Computed values

MoC (molybdenum monocarbide) [P$\bar{6}$m2, hexagonal], vacancy-assisted bismuth migration, on the C sublattice, in a pair with one C vacancy by PBEsol on r²SCAN geometries (remark: not checked against measurements) -> E$_{b}$(solute–vacancy), with E$_{b}$ > 0 for attraction 0.40 eV
V$_{2}$N (divanadium nitride) [P$\bar{3}$1m, trigonal], vacancy-assisted molybdenum migration, on the V sublattice, in a pair with one V vacancy by PBEsol on r²SCAN geometries (remark: not checked against measurements) -> E$_{b}$(solute–vacancy), with E$_{b}$ > 0 for attraction 0.23 eV
TaB2 [P6/mmm], Si migration by the vacancy mechanism, on Ta's site, paired with a vacancy of Ta by RPBE on r²SCAN geometries (remark: not checked against measurements; the host rearranges differently round the pair and the lone vacancy) -> E$_{b}$(solute–vacancy), with E$_{b}$ > 0 for attraction 0.57 eV
PtAl$_{2}$ (platinum dialuminide) [Fm$\bar{3}$m, cubic], vacancy-assisted tantalum migration, on the Al sublattice, in a pair with one Al vacancy by optB86b-vdW on r²SCAN geometries (remark: not checked against measurements) -> E$_{b}$(solute–vacancy), with E$_{b}$ > 0 for attraction 0.12 eV
TiB$_{2}$ (titanium diboride) [P6/mmm, hexagonal], vacancy-assisted scandium migration, on the Ti sublattice, in a pair with one Ti vacancy by optB86b-vdW on r²SCAN geometries (remark: not checked against measurements; may not be converged with the cell's size) -> E$_{b}$(solute–vacancy), with E$_{b}$ > 0 for attraction -0.12 eV
Ru-Al compound Ru$_{2}$Al$_{3}$ [I4/mmm, tetragonal], vacancy-assisted iridium migration, on the Ru sublattice, in a pair with one Ru vacancy by PBEsol on r²SCAN geometries (remark: not checked against measurements) -> E$_{b}$(solute–vacancy), with E$_{b}$ > 0 for attraction 0.07 eV
Sc-Al compound ScAl [Pm$\bar{3}$m, cubic], vacancy-assisted sodium migration, on the Sc sublattice, in a pair with one Sc vacancy by PBEsol on r²SCAN geometries (remark: not checked against measurements) -> E$_{b}$(solute–vacancy), with E$_{b}$ > 0 for attraction 0.01 eV
V$_{2}$AlC (vanadium aluminum carbide) [P6$_{3}$/mmc, hexagonal], vacancy-assisted rhodium migration, on the Al sublattice, in a pair with one Al vacancy by RPBE on r²SCAN geometries (remark: not checked against measurements) -> E$_{b}$(solute–vacancy), with E$_{b}$ > 0 for attraction -0.08 eV
IrSi (iridium monosilicide) [Pnma, orthorhombic], vacancy-assisted indium migration, substitutional on the Si site, paired with a Si vacancy, b < a < c setting by DFT-r2SCAN (remark: not checked against measurements) -> E$_{b}$(solute–vacancy), with E$_{b}$ > 0 for attraction 0.42 eV
MoN (molybdenum mononitride) [Pnma, orthorhombic], vacancy-assisted rhodium migration, on the Mo site, paired with a V_Mo, axes b < c < a by optB86b-vdW on r²SCAN geometries (remark: not checked against measurements; the perfect host can distort, which makes this less sure) -> E$_{b}$(solute–vacancy), with E$_{b}$ > 0 for attraction 0.34 eV
Ti$_{2}$AlN (titanium aluminum nitride) [P6$_{3}$/mmc, hexagonal], vacancy-assisted yttrium migration, on the Al sublattice, in a pair with one Al vacancy by RPBE on r²SCAN geometries (remark: not checked against measurements) -> E$_{b}$(solute–vacancy), with E$_{b}$ > 0 for attraction 0.37 eV
Nb$_{4}$N$_{3}$ (niobium nitride) [I4/mmm, tetragonal], vacancy-assisted tantalum migration, on the Nb sublattice, in a pair with one Nb vacancy by optB86b-vdW on r²SCAN geometries (remark: not checked against measurements) -> E$_{b}$(solute–vacancy), with E$_{b}$ > 0 for attraction 0.08 eV
ZrSi2 [Cmcm], Os migration by the vacancy mechanism, on Zr's site, paired with a vacancy of Zr, axes c < a < b by PBEsol on r²SCAN geometries (remark: not checked against measurements) -> E$_{b}$(solute–vacancy), with E$_{b}$ > 0 for attraction -0.02 eV
NbC [Fm-3m], Re migration by the vacancy mechanism, on Nb's site, paired with a vacancy of Nb by PBEsol on r²SCAN geometries (remark: not checked against measurements; the ideal crystal is unstable in this method) -> E$_{b}$(solute–vacancy), with E$_{b}$ > 0 for attraction 0.30 eV
NbB$_{2}$ (niobium diboride) [P6/mmm, hexagonal], vacancy-assisted rhodium migration, on the Nb sublattice, in a pair with one Nb vacancy by PBEsol on r²SCAN geometries (remark: not checked against measurements) -> E$_{b}$(solute–vacancy), with E$_{b}$ > 0 for attraction -0.03 eV
RuSi (ruthenium monosilicide) [Pm$\bar{3}$m, cubic], vacancy-assisted sodium migration, on the Ru sublattice, in a pair with one Ru vacancy by PBEsol on r²SCAN geometries (remark: not checked against measurements) -> E$_{b}$(solute–vacancy), with E$_{b}$ > 0 for attraction 0.21 eV